First-principles data

Calculations on a surface Al atom (bonded to 3 O, and to C of the adsorbate; 0.1 Å below the adsorbate-free surface's top heavy atom) beside intact adsorbed GaMe3 on bare amorphous Al2O3 (coverage 0.90 per nm²) with PBEsol ΔSCF on r2SCAN+rVV10 geometries (remark: its lab check passed, but had no case like this; one small patch, and a learned potential made the glass; partly dissociated, with a bond stretched by over 18%; its calibration, in a metal, may not carry over; at best metastable, as a reacted form is lower) yield a core-level Al 2p3/2 binding energy (from the vacuum level of the adsorbate-free surface, calibrated to one measured line) of 79.11 eV.
With RPBE ΔSCF on r2SCAN+rVV10 geometries, we obtain for a surface Al atom (bonded to 9 Al, and to Si of the adsorbate; 0.2 Å above the adsorbate-free surface's top heavy atom) beside the adsorbed product of the step SiH4 → SiH3* + H* on Al(111) (clean surface) (adsorbate coverage of 0.91 per nm²) (remark: its lab check passed, but had no case like this; the product may have lower forms) a core-level Al 2p3/2 binding energy (from the Fermi level, calibrated to one measured line) of 72.50 eV and a core-level Al 2p3/2 binding-energy shift (relative to the substrate's own line) of -0.14 eV.
Calculations on a surface Al atom (bonded to F and 3 N; 1.7 Å below the adsorbate-free surface's top heavy atom) beside reacted SiH2Cl2 (split into ClH2Si (on Al and F) and Cl (on Al)) on AlN (0001) face with adsorbed fluorine (F/top-layer Al atomic ratio = 0.75) (adsorbate coverage of 1.00 per nm²) with HSE06 ΔSCF on r2SCAN+rVV10 geometries (remark: its lab check passed, but had no case like this; the slab has an unscreened polarization field; the slab's own field lowers the top's lines by roughly 0.55 eV against the substrate's; its calibration, in a metal, may not carry over; other products may be lower) yield a core-level Al 2p3/2 binding energy (from the vacuum level of the adsorbate-free surface, calibrated to one measured line) of 79.75 eV.